compound & space group & system & method & remark & result \\
\hline
Hf3Pd12Ag & P4/mmm & neutral Ag-on-Hf antisite (site 1 of 2), 32-atom cell & DFT-PBEsol & doubtful & density of states N(E) averaged over approximately E$_F$ ± 0.4 eV 0.759 states/eV per atom \\
Fe$_3$Pd$_2$ intermetallic & P4/mmm, No. 123 & - & DFT-PBEsol & - & density of states N(E) averaged over approximately E$_F$ ± 0.4 eV 0.863 states/eV per atom; DOS spin polarization near E$_F$ -40.04 %; G$_{VRH}$ 83.68 GPa; E$_{Hill}$ 220.7 GPa; C$_{11}$ 352.1 GPa; C$_{12}$ 94.47 GPa \\
Al$_2$CuIr$_2$MnZr$_2$ & P$\bar{4}$m2, No. 115 & - & r2SCAN+rVV10 & - & density of states N(E) averaged over approximately E$_F$ ± 0.4 eV 0.444 states/eV per atom \\
chromium palladium phosphide (CrPd$_5$P) & P4/mmm, No. 123 & - & DFT (LDA) & - & density of states N(E) averaged over approximately E$_F$ ± 0.4 eV 0.704 states/eV per atom; DOS spin polarization near E$_F$ 71.98 %; maximum spin magnetic moment on a single atom 3.266 μB \\
AgBF$_5$ & P4/n, No. 85 & fluorine-site oxygen (OF) (2-fold site), 5% O doping & DFT (LDA) & - & density of states N(E) averaged over approximately E$_F$ ± 0.4 eV 0.258 states/eV per atom \\
Mg$_5$LaY$_2$ intermetallic & I4/mmm, No. 139 & - & rMS-RPBEl & - & density of states N(E) averaged over approximately E$_F$ ± 0.4 eV 0.752 states/eV per atom \\
Rh$_2$SrB$_2$N & I4/mmm, No. 139 & neutral boron-site vacancy (VB), cell size N$_{atoms}$ = 30 & HISS & - & density of states N(E) averaged over approximately E$_F$ ± 0.4 eV 0.231 states/eV per atom \\
Cu3Au-type InPt$_3$ & - & indium-site titanium (TiIn), on 1 of 8 sublattice sites & HSE12 & - & density of states N(E) averaged over approximately E$_F$ ± 0.4 eV 0.482 states/eV per atom \\
ordered TiIn$_{0.5}$Ga$_{0.5}$ & P4/mmm, No. 123 & titanium-site hafnium (HfTi), on 1 of 16 sublattice sites & DFT-r2SCAN & - & density of states N(E) averaged over approximately E$_F$ ± 0.4 eV 0.670 states/eV per atom \\
GaCr$_2$C MAX phase & - & gallium-site nickel (NiGa), on 1 of 8 sublattice sites & DFT-HSE06 & - & density of states N(E) averaged over approximately E$_F$ ± 0.4 eV 0.443 states/eV per atom \\
Sn3Ge5 & Cm & neutral Ge vacancy (site 4 of 5), 32-atom cell & DFT-PBEsol & - & density of states N(E) averaged over approximately E$_F$ ± 0.4 eV 0.239 states/eV per atom \\
MnAl$_6$ intermetallic & Cmcm, No. 63 & manganese-site tungsten (WMn), on 1 of 4 sublattice sites & optB88-vdW & - & density of states N(E) averaged over approximately E$_F$ ± 0.4 eV 0.375 states/eV per atom \\